According to r²SCAN, Hf4NiAuP2 in Pm, monoclinic has a real part of the dielectric function at 633 nm of 4.9 and an absorptive part ε_2 of the complex permittivity for 633 nm light of 14.
At the r²SCAN level, ScMn2Sn2 in I4/mmm, tetragonal shows a tin 5p occupation number per atom of 3.4 and a band center ε_5p − E_F of occupied Sn states of -3.20 eV.
According to r2SCAN+rVV10, NbOICl2 in C2, monoclinic has a chlorine 3p occupation number per atom of 5.3 and a band center ε_3p − E_VBM of occupied Cl states of -2.93 eV.
At the r²SCAN level, LaAu2Sn2 in I4/mmm, tetragonal shows an unscreened plasma energy of the conduction electrons of 4.94 eV, a lowest bare plasma energy over all polarisations of 2.07 eV, a lowest bulk plasmon energy of 12.31 eV, a −Re(ε)/Im(ε) at a wavelength of 633 nm of 0.07, a solar energy absorption of an opaque layer of 39 % and a fraction of daylight transmitted by a 10-nm-thick film of 23 %.